Compound  Symmetry  Case  Method  Remark  Result
trigonal Hg4S2SeTe  #156  -  PBEsol  -  crystallographic density Dx 7.797 g/cm3; mean distance to the closest neighbouring atom 2.598 Å; a-axis lattice constant 4.313 Å; ⟨d⟩ from the Hg site to its 4 NNs 2.652 Å
NiAs-type nickel bismuthide  #194  under biaxial strain of +1.6% in the (11-20) plane, other dimensions fixed  PBEsol  -  N(E) within ~0.2 eV of EF 0.655 states/eV per atom; energy relative to the unstrained structure 6.625 meV/atom; average in-plane normal stress (+ tensile, − compressive) 3.439 GPa
tetragonal ordered Hf0.2Ti0.8N  #87  under uniaxial strain of -1.6% in the [100] direction  GFN1-xTB (tight binding)  -  energy relative to the unstrained structure 2.149 meV/atom; tension-positive uniaxial stress -4.950 GPa
hexagonal MoTiSe2S2  #187  -  PBE  doubtful: it includes the strain energy of another functional's geometry  ΔHf -0.89 eV per atom
orthorhombic Sn2FeMn5  #38  -  r2SCAN  -  crystallographic density Dx 7.356 g/cm3; mean distance to the closest neighbouring atom 2.757 Å; a-axis lattice constant 4.550 Å; lattice parameter b 5.745 Å; unit cell dimension c 9.809 Å; ⟨d⟩ from the Sn site to its 12 NNs 2.845 Å
tetragonal SnZr3Ba4O12  #123  under biaxial strain of -1% in the (001) plane  rigid-ion Morse (force field)  without LO-TO splitting  highest-frequency Γ mode without LO–TO splitting 887 1/cm
K2MgF4  I4/mmm  -  MACE-MPA-0 (machine-learned potential)  -  cell volume per atom 15.7 Å3/atom
InAlPSb  Pmm2  -1.5% biaxial strain in the (010) plane  SevenNet-l3i5+D3(BJ) (machine-learned potential)  -  cell volume per atom 26.6 Å3/atom
tetragonal K2FI  #123  1 GPa  WC  -  calculated lowest direct bandgap 3.013 eV
rhombohedral InZnAlO4  #160  lattice parameters set to ScZnInO4 values  PBE  doubtful  hole conductivity effective mass (directional harmonic mean) 2.181 m₀
hexagonal ZrP  P63/mmc  -  PBEsol  without LO-TO splitting  highest-frequency Γ mode without LO–TO splitting 392 1/cm
monoclinic ordered Si0.5Ge2.5N4  #6  under biaxial strain of +1.2% in the (001) plane  PBEsol  -  longest Si bond length in the first coordination shell 1.802 Å; perpendicular strain ε⊥ along the (001) normal -1.005 %
Hg2Mg4Se5Te  P3m1  -  r2SCAN  -  cell volume per atom 28.3 Å3/atom
cubic ZnCoRuSi  #216  6 GPa  PBE  -  a-axis lattice constant 5.819 Å; crystallographic density Dx 8.544 g/cm3; mean distance to the closest neighbouring atom 2.520 Å; ⟨d⟩ from the Ru site to its 8 NNs 2.520 Å
Sr3NbRu2O9  Cmmm  +2% biaxial strain in the (001) plane  LDA  -  net magnetization 0.04 μ_B/atom
orthorhombic MnLi5F8  #65  -  r2SCAN  -  largest on-site spin moment 3.730 Bohr magnetons
Sn  I-43d  -  optB88-vdW  -  N(E) within ~0.2 eV of EF 0.607 states/eV per atom
orthorhombic Cu8NiPt3  #47  under uniaxial strain of +0.75% in the [100] direction  PBEsol  -  a-axis lattice constant 3.692 Å; lattice parameter b 3.668 Å; unit cell dimension c 10.95 Å; crystallographic density Dx 12.91 g/cm3; mean distance to the closest neighbouring atom 2.582 Å; minimum first-shell distance around Cu 2.568 Å
rock-salt yttrium bismuthide  #225  -  RPBE  without LO-TO splitting  highest-frequency Γ mode without LO–TO splitting 132 1/cm
KLiH2S2  P-4m2  at 8 GPa  PBEsol  -  a-axis lattice constant 5.052 Å; unit cell dimension c 3.372 Å; crystallographic density Dx 2.164 g/cm3; mean distance to the closest neighbouring atom 1.788 Å
monoclinic Ni4ZrCaGe4  #12  under biaxial strain of -0.5% in the (100) plane  PBEsol  -  longest Ge bond length in the first coordination shell 2.463 Å; perpendicular strain ε⊥ along the (100) normal 0.575 %
fcc titanium  -  under biaxial strain of -3% in the (110) plane  GFN1-xTB (tight binding)  -  energy relative to the unstrained structure 26.58 meV/atom; average in-plane normal stress (+ tensile, − compressive) -7.937 GPa
WNbS4  C2/m  at 3 GPa  GFN1-xTB (tight binding)  -  cell volume per atom 15.9 Å3/atom
WC-type VN  P-6m2  +1% uniaxial strain along [1-100]  PBEsol  doubtful  N(E) within ~0.2 eV of EF 0.159 states/eV per atom